Within HSE06 on r2SCAN geometries, Sn substituting for Si at the 90° Shockley partial in Si [Fd-3m] (Burgers vector 1/6⟨112⟩, line along ⟨110⟩, glide plane (111), core structure: glide set, with the double-period reconstruction, one defect per 15.4 Å of line) (remark: the same calculation in r2SCAN missed its lab check) is found to have a dislocation binding energy of the defect with charge 0, positive if attractive of 0.50 eV.
Within HSE06 on r2SCAN geometries, arsenic replacing silicon at the carbon-core 30° Shockley partial basal dislocation in SiC [P63mc] (4H polytype, Burgers vector 1/3⟨1-100⟩, line along ⟨11-20⟩, glide plane (0001), core structure: glide set, with its core atoms paired along the line, one defect per 12.3 Å of line) (remark: the same calculation in r2SCAN missed its lab check in Si) is found to have a segregation energy to the dislocation with EF at VBM + 0.46 eV, sign chosen so that positive means attraction of 0.23 eV and a segregation energy to the dislocation with EF at VBM + 2.39 eV, sign chosen so that positive means attraction of 1.22 eV.
Within dielectric-dependent r2SCAN hybrid on r2SCAN geometries, Mn on Ga's site at the Ga core of the 30° Shockley partial in GaAs [F-43m] (Burgers vector 1/6⟨112⟩, line along ⟨110⟩, glide plane (111), core structure: glide set, with its core atoms paired along the line, one defect per 16.0 Å of line) (remark: the same calculation in r2SCAN missed its lab check in Si; includes the potential of a charged line, which depends on the cell) is found to have a dislocation binding energy of the defect with charge -1, positive if attractive of 0.19 eV.